DFT results

Ti(HBr)NBr3 on the N/Ti-terminated (100) surface of TiN
functional: rev-vdW-DF2
minimum adsorbate–surface Ti–N distance: 2.06 Å
nearest-neighbour distance from adsorbate Ti to surface Ti: 2.78 Å
minimum adsorbate–surface Br–Ti distance: 2.64 Å
minimum adsorbate–surface N–Ti distance: 1.84 Å
longest titanium-bromine bond length in the adsorbate: 3.00 Å
Br–H bond length in the adsorbate: 1.44 Å